1. Y$_3$In$_4$ (R$\bar{3}$), Cd-for-In substitution (Cd$_{In}$) (8-fold site), 1 in every 16 substituted: r²SCAN+SOC ΔE$_{sub}$ 0.39 eV
2. Fe$_4$CoPd$_2$Ni (P4mm): PET-OMat-S (machine-learned potential) (remark: without LO-TO splitting) highest optical phonon frequency at Γ 258 1/cm
3. CaRu$_2$As$_2$ (I4/mmm), (1 0 0) surface plane, 4.2 Å thick film: PBEsol surface energy per unit area 1.57 J/m²
4. Pt$_4$Cu$_2$Al$_9$ (P$\bar{1}$), Mn-for-Cu substitution (Mn$_{Cu}$), 1 in every 4 substituted: r²SCAN+rVV10 ΔE$_{sub}$ 0.33 eV
5. AlB2P3 (P63mc): HSE06 calculated largest spacing between adjacent energy levels near the Fermi level 0.833 eV, calculated highest occupied to lowest unoccupied eigenvalue gap 0.833 eV
6. Lu$_3$Ru$_2$Al (P4/mmm): PET-OMAD-S (machine-learned potential) atomic volume 19.0 Å3/atom
7. Ba$_4$SiCl$_4$ (C2/m), La-for-Ba substitution (La$_{Ba}$) (next to 4 Cl and 2 Si), 1 in every 12 substituted: SevenNet-l3i5 (machine-learned potential) (remark: doubtful: it relaxed to a cell whose proportions differ from the given one's by over 8%) ΔE$_{sub}$ -0.21 eV
8. TiRu$_6$Si$_5$ (Cmmm): vdW-DF3-opt1 D(E) averaged from about 0.4 eV below to about 0.4 eV above E$_F$ 0.211 states/eV per atom
9. Sc$_2$ZrS$_3$ (P6$_3$/mmc), Hf-for-Zr substitution (Hf$_{Zr}$), 1 in every 6 substituted: N12 (remark: doubtful: it includes the strain energy of another functional's geometry) ΔE$_{sub}$ 0.40 eV
10. body-centered cubic vanadium, (0 0 1) surface plane, 8.9 Å thick film: PBEsol average nearest-neighbor distance 2.494 Å, film thickness t from the outermost nuclear positions 7.066 Å, minimum interatomic distance 2.465 Å
11. Sc$_2$FeIn (P4/mmm): PBEsol D(E) averaged from about 0.2 eV below to about 0.2 eV above E$_F$ 0.407 states/eV per atom, Fermi velocity averaged over the Fermi surface 4.341 10⁵ m/s
12. Pt3Cu4Sn (P-1): HSE06 calculated bandgap 0.00 eV